Calculated properties

At the DD-PBE0 on HSE06 geometries level, a complex of a substitutional Sn impurity at the Ga site and a substitutional O impurity at the As site in zinc-blende GaAs (+1 charge state, S = 1/2, near-C3v symmetry) (remark: this charge is never the stable one) shows a total spin-up minus spin-down population of the As atoms of 0.41 electrons, a total spin-up minus spin-down population of the Ga atoms of 0.14 electrons, a total spin-up minus spin-down population of the O atoms of 0.10 electrons and a total spin-up minus spin-down population of the Sn atoms of 0.35 electrons.